Calculated properties

Crystal  Symmetry  System  Method  Surface energy per unit area [J m⁻²]
Ag2SiTe3  Cc  (010) surface, 13.3 Å film  DFT-r2SCAN  0.27